DFT results

crystal & space group & case & method & remark & result \\
\hline
TaNbO$_5$ & P2/m, #10 & (001) plane strained biaxially by +2.25%, remaining dimensions unchanged & MACE-MPA-0 (machine-learned potential) & doubtful: it relaxed to a cell whose proportions differ from the given one's by over 8% & E$_{strained}$ − E$_{unstrained}$ 4.429 meV/atom; mean in-plane stress (negative in compression) 1.713 GPa \\
Y2Al5BN8 & P3m1 & at 6 GPa & PBE & - & conduction-band effective mass 0.37 mₑ \\